Calculated properties

| formula | symmetry | case | theory | remark | result |
|---|---|---|---|---|---|
| Fe2P-type Pt$_{2}$Ge | - | Pd substitutional on Pt (10-fold site), 8.33% Pd doping | HSE03 | doubtful | N(E) within ~0.4 eV of E$_{F}$ 0.222 states/eV per atom |
| Ir3 Mo1 | P6$_{3}$/mmc | Au substitutional on Ir, sublattice concentration 1/18 | GGA-PBEsol | - | N(E) within ~0.4 eV of E$_{F}$ 0.682 states/eV per atom |
| C5 Ta3 Ti1 V1 | R3m | neutral vanadium vacancy, 40-atom host supercell | HISS | - | N(E) within ~0.4 eV of E$_{F}$ 0.235 states/eV per atom |
| S2 Se2 V1 Zr1 | P-3m1 | - | DFT-LDA | - | N(E) within ~0.4 eV of E$_{F}$ 0.448 states/eV per atom; near-E$_{F}$ spin polarization 57.27 %; highest spin magnetic moment among all atomic sites 1.338 Bohr magnetons |
| Hf2Ga2Al | P4/mbm | - | HSE06 hybrid DFT | - | N(E) within ~0.4 eV of E$_{F}$ 0.337 states/eV per atom |
| body-centered tetragonal In | - | substitutional Au, sublattice concentration 1/32 | rMS-RPBEl | - | N(E) within ~0.4 eV of E$_{F}$ 0.421 states/eV per atom |
| Pt1 Se3 Te1 Ti1 | P3m1 | Sb substitutional on Pt, sublattice concentration 1/4 | r2SCAN-L | - | N(E) within ~0.4 eV of E$_{F}$ 0.478 states/eV per atom |
| Mo3 Nb5 | P4/mmm | neutral Mo vacancy (site 2 of 2), 32-atom host supercell | HSE06 hybrid DFT | - | N(E) within ~0.4 eV of E$_{F}$ 0.728 states/eV per atom |
| As1 Hf1 Mo1 Si7 W2 | Cmmm | distant dopant pair | r2SCAN-L | - | N(E) within ~0.4 eV of E$_{F}$ 0.276 states/eV per atom |
| Pd6Ge2S | P31m | neutral Pd vacancy (4-fold site), 27-atom cell | EV93 | - | N(E) within ~0.4 eV of E$_{F}$ 0.410 states/eV per atom |
| Mo3Co3Al2 | R32 | - | HSE06 hybrid DFT | - | N(E) within ~0.4 eV of E$_{F}$ 0.606 states/eV per atom |
| Pt5 Rh1 Y2 | Pbam | - | GGA-PBEsol | - | N(E) within ~0.4 eV of E$_{F}$ 0.763 states/eV per atom |